At the HISS level, the nitrogen interstitial (N_i) in monoclinic hafnium(IV) oxide (spin state with total moment 0 μB for defect charge +1 and 1 μB for defect charge 0, metastable form of the defect at charge +1) (remark: a lower electronic state was found; one vibration describes it poorly; from an extrapolated curve; such values missed their lab check) shows a Huang–Rhys factor in charge state 0, starting from the geometry of charge state +1 of 160.
At the r²SCAN level, carbon at the oxygen position (CO) in α-quartz silicon(IV) oxide (P3_221, no. 154) (spin state with total moment 1 μB for defect charge +1 and 2 μB for defect charge 0, metastable form of the defect at charge 0) (remark: one charge is never the lowest (negative U); one vibration describes it poorly; from an extrapolated curve; such values missed their lab check) shows a Huang–Rhys factor in charge state 0, starting from the geometry of charge state +1 of 150.